Computed values

amorphous Al2O3 surface at a coverage of 7.2 F atoms per nm², surface Al atom (bonded to F and 3 O; 1.6 Å below the adsorbate-free surface's top heavy atom) beside intact adsorbed HBr, surface coverage 0.90 nm⁻² / PBEsol ΔSCF on r2SCAN+rVV10 geometries (remark: its lab check passed, but had no case like this; one small patch, and a learned potential made the glass; the surface is metastable, as it has a lower form; its calibration, in a metal, may not carry over; a bond of the surface opens) / Al 2p3/2 binding energy (referenced to the vacuum level of the adsorbate-free surface, calibrated to one measured line) 80.78 eV